[DFT-r2SCAN] Zr4InC2Se (P-6m2): elastic stiffness C11 = 279 GPa, elastic stiffness C12 = 71.5 GPa, elastic stiffness C13 = 73.8 GPa, elastic stiffness C33 = 260 GPa, elastic stiffness C44 = 97.1 GPa